Computed values

| crystal | symmetry | system | theory | result |
|---|---|---|---|---|
| In$_{2}$SnTe | I-42d, #122 | Pd substitutional on In | the study of a defect (r²SCAN+rVV10, against HSE06's band edges) | defect's formation energy in mid-gap, under the growth that favours it 2.40 eV |
| In$_{4}$GeSe$_{4}$ | Pa-3, #205 | Cu in an interstitial position | the study of a defect (r²SCAN, against HSE06's band edges) | defect's formation energy in mid-gap, under the growth that favours it 0.43 eV; interstitial's formation energy in mid-gap, from its element 0.43 eV |
| Ba5Bi5O13 | C2 | interstitial Zn | the study of a defect (r²SCAN, against HSE06's band edges) | defect's formation energy in mid-gap, under the growth that favours it 1.83 eV; interstitial's formation energy in mid-gap, from its element -0.31 eV |
| Bi$_{2}$O$_{2}$Te | I4/mmm, #139 | Mg substitutional on Bi | the study of a defect (r²SCAN, against HSE06's band edges) | defect's formation energy in mid-gap, under the growth that favours it 1.03 eV |
| Ta3N5 | Cmcm | interstitial Zn | the study of a defect (r²SCAN, against HSE06's band edges) | defect's formation energy in mid-gap, under the growth that favours it -0.19 eV; interstitial's formation energy in mid-gap, from its element -0.19 eV |
| Ag$_{2}$MgGeSe$_{4}$ | I-4, #82 | H in an interstitial position | the study of a defect (r²SCAN+rVV10, against HSE06's band edges) | defect's formation energy in mid-gap, under the growth that favours it 1.43 eV |
| ordered CdTe$_{0.5}$Se$_{0.5}$ | P-4m2, #115 | Na substitutional on Cd | the study of a defect (r²SCAN+rVV10, against HSE06's band edges, with one trapped carrier's self-interaction removed) | defect's formation energy in mid-gap, under the growth that favours it 0.70 eV |
| SnS$_{2}$ | Fd-3m, #227 | Lu substitutional on Sn | the study of a defect (r²SCAN, against HSE06's band edges) | defect's formation energy in mid-gap, under the growth that favours it 1.17 eV |
| CaFe2O4-type SrIn$_{2}$O$_{4}$ | - | Ag substitutional on In | the study of a defect (r²SCAN, against HSE06's band edges) | defect's formation energy in mid-gap, under the growth that favours it 1.73 eV |
| alpha-PbO2-type SnO$_{2}$ | Pbcn, #60 | Zn in an interstitial position | the study of a defect (r²SCAN, against HSE06's band edges) | defect's formation energy in mid-gap, under the growth that favours it -1.13 eV; interstitial's formation energy in mid-gap, from its element -1.63 eV |
| ZnGeO$_{3}$ | Pnma, #62 | Na substitutional on Zn | the study of a defect (r²SCAN, against HSE06's band edges, with one trapped carrier's self-interaction removed) | defect's formation energy in mid-gap, under the growth that favours it 0.90 eV |
| AgMg$_{2}$GaTe$_{4}$ | I-42m, #121 | F in an interstitial position | the study of a defect (r²SCAN+rVV10, against HSE06's band edges, with one trapped carrier's self-interaction removed) | defect's formation energy in mid-gap, under the growth that favours it 0.99 eV; interstitial's formation energy in mid-gap, from its element -3.84 eV |